Simulation summary

[PBEsol on r2SCAN geometries] trinickel silicide in No. 221, Rh diffusion via vacancies, on the Ni sublattice, in a pair with one Ni vacancy (remark: not checked against measurements): solute–vacancy binding energy (positive = attractive) = 0.08 eV